Calculated properties

When hexagonal TiZnGa (P6$_{3}$/mmc, No. 194) is calculated with r²SCAN, the volume is 15.1 Å³ per atom. We ran PBEsol on hexagonal Ta$_{2}$Cu$_{3}$Ni$_{3}$ (P-6m2, No. 187) and found that its formation energy is -0.06 eV per atom.